First-principles data

When Mg2Ti2C (P-3m1, #164) is calculated with r2SCAN meta-GGA, the ΔEf is -0.45 eV per atom.

When ScNi3H (Pm-3m, #221) is calculated with r2SCAN+rVV10, the ΔEf is -0.35 eV per atom.